First-principles data

* Mg2CuAlS4 in I-42m: PET-OMat-S (machine-learned potential) B_0 65 GPa
* wurtzite HgSe: SOGGA B_0 53 GPa; vs observed: HgSe (zincblende, F-43m): bulk modulus 50 GPa
* AgCu₃Sr₄ in Pmm2: MACE-MPA-0 (machine-learned potential) B_0 26 GPa
* Mn₅Rh in Cmmm: r2SCAN meta-GGA B_0 97 GPa
* NO₃Zr₆ in R32, R32 order with 50% unlike pairs: SevenNet-l3i5 (machine-learned potential) B_0 207 GPa
* Hg₃S₄Se₂Zn₃ in P3m1: PET-OMat-S+D3(BJ) (machine-learned potential) B_0 59 GPa
* AlCaIrTi in F-43m: N12 B_0 126 GPa
* Al₃As₄In₂P in Imm2: MACE-MPA-0+D3(BJ) (machine-learned potential) B_0 77 GPa
* NiPt₂Si₃Zr₃ in Imm2: PET-OMat-S (machine-learned potential) B_0 152 GPa
* Hg₂Mn₄SeTe₅ in Cm: MACE-MPA-0 (machine-learned potential) B_0 40 GPa
* AgAl₂AuO₄ in P-6m2: SevenNet-l3i5 (machine-learned potential) B_0 160 GPa
* SiBi4Se7 in P-3m1: BEEF-vdW B_0 20 GPa
* Sr₄Zn in I4/mmm: PET-OMAD-S (machine-learned potential) B_0 15 GPa
* Co₆NiPt in Pmm2: EAM (force field) B_0 195 GPa
* CsF₂H in P6₃/mmc: Hartree-Fock B_0 14 GPa
* Zr3Ti2Si3 in Cmcm: PET-OMat-S (machine-learned potential) B_0 127 GPa